| Crystal | Space group | Case | Theory | Remark | Result | experiment |
|---|---|---|---|---|---|---|
| tetragonal Mn3Ga | - | - | RPA@PBEsol | doubtful: it includes the strain energy of another functional's geometry | formation energy -0.20 eV per atom | - |
| LiNbRhTl | F-43m, No. 216 | - | HSE12s | - | calculated smallest direct gap 1.344 eV | - |
| La2YCuO6 | P2/m, No. 10 | - | r2SCAN | - | density 6.182 g/cm³; mean distance to the nearest neighbour 2.080 Å; lattice constant a 3.862 Å; lattice constant b 5.545 Å; lattice constant c 6.770 Å; β of the conventional cell 102.8 ° | - |
| Sn2SeTe | Pmm2, No. 25 | on the lattice of Pb2SeTe | optPBE-vdW | doubtful: the gap is so narrow that the bands may be crossed or inverted | calculated smallest direct gap 0.118 eV | - |
| Fr2NaGaCl6 | Fm-3m, No. 225 | - | N12 | doubtful | hole mass (harmonic mean over directions) 2.075 m_e | - |
| InFBrI | R3m | - | r2SCAN+rVV10 | doubtful | hole mass (harmonic mean over directions) 0.648 m_e | - |
| CsPbBr3 | R-3c, No. 167 | +3% biaxial strain in the (0001) plane | ωB97X | - | calculated band gap 6.63 eV | - |
| Cu2ZnSiS2Se2 | Fmm2 | at 2 GPa | SevenNet-l3i5 (machine-learned potential) | - | volume 19.5 Å³ per atom | - |
| Sr2CuInO3S | P4/nmm, No. 129 | - | LDA+U | - | electron effective mass 0.24 electron masses | - |
| Sc2InN3 | P-3m1, No. 164 | -1.2% biaxial strain in the (0001) plane | PET-MAD-S 1.6 (machine-learned potential) | - | energy relative to the unstrained cell 4.958 meV/atom; mean in-plane stress, positive in tension -5.785 GPa | - |
| MoNbPd4 | Pmmm, No. 47 | - | LDA | doubtful: it includes the strain energy of another functional's geometry | formation energy -0.30 eV per atom | - |
| Ag2Ga2GeO6 | C2/m, No. 12 | - | MACE-MPA-0+D3(BJ) (machine-learned potential) | - | volume 13.0 Å³ per atom | - |
| WNbMo4 | P-3m1, No. 164 | - | PET-OMat-S (machine-learned potential) | - | shear modulus (Hill average) 104.6 GPa; Young's modulus (Hill average) 274.7 GPa; elastic constant C11 377.9 GPa; elastic constant C12 170.1 GPa; elastic constant C13 187.1 GPa; elastic constant C33 357.2 GPa | - |
| Mo2GaC MAX phase | P63/mmc | - | PBEsol+DMFT | - | largest lasting moment of a d shell in the paramagnet 0.110 μB; largest instantaneous moment of a d shell 1.747 μB; mass enhancement of the quasiparticles 1.096 | - |
| YFe2GeSi | I4mm | +1.5% biaxial strain in the (001) plane, other dimensions held | r2SCAN | doubtful: it relaxed to a cell whose proportions differ from the given one's by over 8%; without LO-TO splitting | highest zone-center phonon 360 cm⁻¹ | - |
| Ga3N2As | P3m1, No. 156 | - | PBEsol | - | lattice constant a 3.415 Å; lattice constant c 17.34 Å; density 5.918 g/cm³; mean distance to the nearest neighbour 2.054 Å | - |
| Cs2TeI4 | I4/mmm | - | PBEsol | - | formation energy -1.13 eV per atom | - |
| NiSb2 | Fm-3m, No. 225 | - | SevenNet-l3i5 (machine-learned potential) | without LO-TO splitting | highest zone-center phonon 70 cm⁻¹ | - |
| KNaCu2Br4 | I222, No. 23 | - | r2SCAN | - | static dielectric constant 6.3 | - |
| RhPtZnIn | Pmmm, No. 47 | - | r2SCAN+D3(BJ)-ATM | - | formation energy -0.54 eV per atom | - |
| Ba2MnO3 | Immm, No. 71 | on the lattice of Sr2MnO3 | r2SCAN | - | mean distance to the nearest neighbour 2.122 Å; mean distance from the Ba site to its 7 nearest neighbours 2.622 Å | - |
| NaSbS2 | Pm | - | PBEsol | - | lattice constant a 4.031 Å; lattice constant b 3.921 Å; lattice constant c 5.811 Å; density 3.777 g/cm³; mean distance to the nearest neighbour 2.551 Å; β of the conventional cell 91.23 ° | NaSbS2 (β, NaCl type, high-temperature modification, Fm-3m): density 3.54 g/cm³ (directly measured, not X-ray density) |
| FeSi2 | Fm-3m, No. 225 | +2.4% biaxial strain in the (001) plane | WC | - | lowest optical phonon at the zone centre (negative if imaginary) 283.1 cm⁻¹ | - |
| HfNbFe | Imma, No. 74 | on the lattice of TaNbFe | PBEsol+SOC | - | calculated band gap 0.00 eV | - |
| Mg3Y3PdSi2 | P-62m, No. 189 | - | PBEsol | - | bulk modulus 78 GPa | - |
| Rb2Na2MgZn3P4 | Fmm2 | - | PBEsol | - | formation energy -0.44 eV per atom | - |
| Mg2ZnAs2 | P3m1 | -0.75% biaxial strain in the (0001) plane | r2SCAN | - | volume 19.8 Å³ per atom | - |
| RuCoPbO6 | P312 | at 8 GPa | PBEsol+DMFT | - | largest lasting moment of a d shell in the paramagnet 2.292 μB; largest instantaneous moment of a d shell 2.628 μB | - |
| CdZrSeO6 | P312, No. 149 | on the lattice of CdTiSeO6 | r2SCAN | - | lowest optical phonon at the zone centre (negative if imaginary) -100.8 cm⁻¹ | - |
| Y2LuAlO6 | R-3 | - | r2SCAN+D3(BJ)-ATM | doubtful: it includes the strain energy of another functional's geometry | formation energy -3.68 eV per atom | - |
| Ru2Al3 | P-3m1, No. 164 | - | PBEsol | - | phonon-limited resistivity at 300 K 20.7 μΩ cm | - |
| Li2LaBiTe4 | P2/m | - | PET-MAD-S 1.6 (machine-learned potential) | - | lowest optical phonon at the zone centre (negative if imaginary) -29.50 cm⁻¹ | - |